Computed values

Ti2FeIr2NiAl2 (P-4m2) was studied in r2SCAN-L, where its volume equals 13 Å³ per atom.

Within HSE06, SrAs3 (C2/m) (in the SrP3 lattice) is found to have a computed band gap of 0.4 eV.